LiNd4AgO8 [Cmmm] by DFT-r2SCAN -> Ag 4d orbital occupancy per atom 9.0, silver 4d band centre (filled states only, valence band top at zero) -4.71 eV, Nd 5d orbital occupancy per atom 1.3, neodymium 5d band centre (filled states only, valence band top at zero) -2.05 eV, O 2p orbital occupancy per atom 4.9, oxygen 2p band centre (filled states only, valence band top at zero) -1.53 eV
Sb2(SO4)3 [R-3] by DFT-r2SCAN -> O 2p orbital occupancy per atom 4.9, oxygen 2p band centre (filled states only, valence band top at zero) -3.26 eV
Ba8P3NCl4 [R-3m] by r2SCAN+rVV10 -> Cl 3p orbital occupancy per atom 5.7, chlorine 3p band centre (filled states only, valence band top at zero) -4.75 eV
Mn3Cr3V2O16 [P1] by r2SCAN+U -> O 2p orbital occupancy per atom 4.8, oxygen 2p band centre (filled states only, valence band top at zero) -3.66 eV
Ti4C2BiAs [P-6m2] by DFT-r2SCAN -> Ti 3d orbital occupancy per atom 2.9, barycentre of the filled part of the Ti 3d band referenced to the Fermi energy -2.52 eV, C 2p orbital occupancy per atom 3.4, barycentre of the filled part of the C 2p band referenced to the Fermi energy -3.49 eV, Bi 6s orbital occupancy per atom 1.7, barycentre of the filled part of the Bi 6s band referenced to the Fermi energy -11.88 eV
TlNbH2Cl8 [P-1] by r2SCAN+rVV10 -> Cl 3p orbital occupancy per atom 5.3, chlorine 3p band centre (filled states only, valence band top at zero) -1.70 eV
K8Bi2Po [Immm] by r2SCAN+rVV10 -> Po 6p orbital occupancy per atom 5.3, polonium 6p band centre (filled states only, valence band top at zero) -1.96 eV
SrIn12Bi6 [R-3] by r2SCAN+rVV10 -> In 5s orbital occupancy per atom 1.3, barycentre of the filled part of the In 5s band referenced to the Fermi energy -4.79 eV, In 5p orbital occupancy per atom 1.7, Bi 6s orbital occupancy per atom 1.8, barycentre of the filled part of the Bi 6s band referenced to the Fermi energy -10.63 eV, Bi 6p orbital occupancy per atom 3.2
Pd3Te4 [R-3m] by r2SCAN+rVV10 -> Pd 4d orbital occupancy per atom 9.2, barycentre of the filled part of the Pd 4d band referenced to the Fermi energy -3.44 eV, Te 5s orbital occupancy per atom 1.9, barycentre of the filled part of the Te 5s band referenced to the Fermi energy -11.60 eV, Te 5p orbital occupancy per atom 4.1, barycentre of the filled part of the Te 5p band referenced to the Fermi energy -3.39 eV
CeIrH6 [R-3m] by DFT-r2SCAN -> H 1s orbital occupancy per atom 1.1, hydrogen 1s band centre (filled states only, valence band top at zero) -4.62 eV
Al2Ge2O7 [C2/c] by DFT-r2SCAN -> O 2p orbital occupancy per atom 5.1, oxygen 2p band centre (filled states only, valence band top at zero) -2.55 eV
Ba3PaV2O9 [Cm] by r2SCAN+U -> V 3d orbital occupancy per atom 3.0, vanadium 3d band centre (filled states only, valence band top at zero) -3.05 eV, O 2p orbital occupancy per atom 4.9, oxygen 2p band centre (filled states only, valence band top at zero) -3.64 eV